Q: What does HSE06 on r²SCAN geometries give for a Zn atom (bonded to 4 O; 3.75 Å from the defect) at an O vacancy holding one H (charge +1; as H on metal; the missing O was bonded to 1 Ga and 2 Zn; nearest metals Ga at 1.7 Å, Zn at 1.9 Å, Zn at 3.3 Å, Zn at 3.3 Å and Ga at 3.3 Å) in amorphous gallium zinc oxide with an atomic Ga:Zn ratio of 1:2 (remark: such values missed their lab check; a learned potential made the glass)?
A: The ⁶⁷Zn NMR quadrupolar coupling parameter C_Q is 30.3 MHz.

Task: estimate the LAK on r²SCAN geometries result for a Zn atom (bonded to 4 O at 1.89 to 1.95 Å) in amorphous In-Ga-Zn oxide (In:Ga:Zn = 3:2:1) (defect-free, quenched sample 8) (remark: such values missed their lab check; a learned potential made the glass).
Answer: ⁶⁷Zn NMR quadrupolar coupling parameter C_Q 16.8 MHz

Q: What does LAK on r²SCAN geometries give for a Zn atom (neighbours O at 1.90, 1.91, 2.04, 2.19 and 2.43 Å; nearest metal Zn at 2.58 Å; 2.49 Å from the defect) at interstitial H (charge +1; as a hydroxyl; nearest metals Zn at 2.4 Å, Zn at 2.5 Å, In at 2.5 Å, Ga at 2.7 Å and In at 2.7 Å) in a-In–Ga–Zn–O with cation ratio In:Ga:Zn = 2:1:3 (remark: such values missed their lab check; a learned potential made the glass; includes a lasting rearrangement of the glass)?
A: The ⁶⁷Zn NMR quadrupolar coupling parameter C_Q is 28.9 MHz and the ηQ is 0.66.

Task: estimate the HSE06 on r²SCAN geometries result for a Zn atom (with a share of the trapped electrons; neighbours O at 2.00, 2.01 and 2.03 Å; nearest metal Zn at 2.61 Å; 1.9 Å from the defect) at an O vacancy (charge 0; the missing O was bonded to 4 Zn; nearest metals Zn at 1.6 Å, Zn at 1.9 Å, Zn at 1.9 Å, Zn at 3.0 Å and In at 3.6 Å) in a-In–Ga–Zn–O with cation ratio In:Ga:Zn = 1:1:4 (remark: such values missed their lab check; a learned potential made the glass).
Answer: ⁶⁷Zn NMR quadrupolar coupling parameter C_Q 17.2 MHz and ηQ 0.38